Computed values

monoclinic Y2MgPtO6 [P2_1/c] / r²SCAN / elastic constant C46: -4.2 GPa
rhombohedral Nb3Mo3SnSi [R3] / r²SCAN / elastic constant C11: 358 GPa / elastic constant C12: 136 GPa / elastic constant C13: 147 GPa / elastic constant C33: 342 GPa / elastic constant C44: 123 GPa / elastic constant C14: 18.8 GPa